| compound | symmetry | theory | incompressibility [GPa] |
|---|---|---|---|
| Y2RhZn | P21/m | r2SCAN meta-GGA | 78 |